Simulation summary

## TlF (thallium fluoride) (Pmmn, orthorhombic), (010) face, 4.4 Å slab
WC results
ionization potential: 5.89 eV

## Ba2PdAu6Si (R-3m), (10-10) surface, 7.6 Å film
r2SCAN results
surface energy: 0.73 J m-2